hydroxylated monoclinic HfO2(-111), with 2.3 terminal OH and 2.3 bridging OH per nm², etch step *Hf + *OH + HCl(g) → *Hf-Cl + H2O(g) (HCl turning OH into H2O), 1.31 nm² cell | HSE06-D3(BJ)//r²SCAN+rVV10 (remark: not checked against measurements; a barrierless path may exist; a better way to the gas may need less; a lower path may exist; other bonds change too) | largest cumulative energy rise from any state to a later one on the reaction and desorption pathway: 2.95 eV
B diffusing outward at the Ru(0001) surface, 1.7 B nm⁻², initial state: lowest-energy site 2.15–4.3 Å deep, final state: lowest-energy site ≤ 2.15 Å deep | r²SCAN+rVV10 on rescaled rev-vdW-DF2 geometries (remark: not checked against measurements) | effective barrier for the overall process, ZPE not included: 2.12 eV
β-Si3N4(0001) with 6.0 NH2 and 6.0 NH per nm², reaction N-H* + Sn(NMe2)4 → N-Sn(NMe2)3* + HNMe2 (first ligand exchange), 1.50 nm² cell | RPBE//r²SCAN+rVV10 (remark: r2SCAN+rVV10 missed its lab check on barriers; a higher saddle may lie on the way; includes a rearrangement after desorption) | max(E_j − E_i) over all states i and later states j of the reaction path, including the desorbed state: 2.13 eV
AlN(10-10) with Al-NH2 and N-H surface groups, one on each top Al and N atom, reaction N-AlMe(OiPr)* + H → N-AlMe(OCMe2)* + H2 (hydrogen abstraction by a radical; following N-H* + AlMe2(OiPr) → N-AlMe(OiPr)* + CH4; the grafted Al is bonded to one N and one NH2 of the surface), 0.93 nm² slab cell | rev-vdW-DF2//r²SCAN+rVV10 (remark: not checked against measurements; no saddle was found) | max(E_j − E_i) over all states i and later states j of the reaction path, including the desorbed state: 0.07 eV
α-cristobalite SiO2(101) with 4.9 single silanols per nm², etch step (*O)3SiCl + HF(g) + H2O(g) → (*O)2SiClF + *OH + H2O(g) (HF breaking the Si-O back bond, with H2O as the proton's relay), 1.63 nm² cell | HSE06-D3(BJ)//r²SCAN+rVV10 (remark: r2SCAN+rVV10 missed its lab check on barriers; a better way to the gas may need less; a higher saddle may lie on the way; a lower path may exist) | max(E_later − E_earlier) over all pairs of states on the reaction pathway, desorption included: 1.72 eV
Mo(110) with 0.9 I per nm² on its terrace, etch step *Mo + *I → MoI(g) (the Mo is an adatom, and takes I from the terrace), 1.12 nm² cell | r²SCAN+rVV10 (remark: not checked against measurements; the open-shell product is less sure) | largest cumulative energy rise from any state to a later one on the reaction and desorption pathway: 5.93 eV
C diffusing outward at the Nb(110) surface, 1.6 C nm⁻², initial state: lowest-energy site 2.15–4.3 Å deep, final state: lowest-energy site ≤ 2.15 Å deep | RPBE on rescaled rev-vdW-DF2 geometries | effective barrier for the overall process, ZPE not included: 1.71 eV
(2×1) phase of H-covered Si(001), reaction SiH3(g) + H* → SiH4(g) (abstraction by a radical) at a surface Ge atom next to Si, 2.36 nm² slab cell | RPBE//r²SCAN+rVV10 (remark: r2SCAN+rVV10 missed its lab check on barriers; no saddle was found) | max(E_j − E_i) over all states i and later states j of the reaction path, including the desorbed state: 0.00 eV